HSE06 on r2SCAN geometries predicts that an H atom (of a hydroxyl; nearest O at 0.999 and 1.65 Å; its O has Ga at 1.89 Å (which has 4 O), Ga at 2.15 Å (5 O)) at interstitial H (charge +1; as a hydroxyl; nearest metals Ga at 2.4 Å, Zn at 2.6 Å, Zn at 2.6 Å, Ga at 2.6 Å and Zn at 2.7 Å) in a-Ga-Zn-O (cation ratio Ga:Zn = 1:1) (remark: such values missed their lab check, which had only other elements; a learned potential made the glass) has a quadrupole coupling C_Q of ²H of 0.194 MHz and a field-gradient asymmetry η of 0.13.
HSE06 on r2SCAN geometries predicts that an H atom (neighbours Zn at 1.66 Å (which has 3 O), Zn at 1.68 Å (3 O); nearest O at 2.56 and 2.59 Å) at interstitial H (charge -1; as H on metal; nearest metals Zn at 1.7 Å, Zn at 1.7 Å, Zn at 2.6 Å, In at 2.6 Å and In at 3.3 Å) in a-In-Zn-O (cation ratio In:Zn = 1:5) (remark: such values missed their lab check, which had only other elements; a learned potential made the glass; usually not the lowest form at this charge) has a quadrupole coupling C_Q of ²H of -0.046 MHz and a field-gradient asymmetry η of 0.51.